Calculated properties

Within GGA-PBEsol, In2Ga3As2Sb3 (space group Cm) is found to have a calculated density of 5.598 g/cm^3, a mean distance to the closest neighbouring atom of 2.582 angstrom, an a-axis lattice constant of 14.21 angstrom, a lattice parameter b of 4.307 angstrom, a unit-cell edge length c of 10.60 angstrom and an angle between the a and c axes of the conventional cell of 119.2 °. Zr2NTe (space group Pmm2) was studied in r²SCAN, where its theoretical E_g equals 0.00 eV.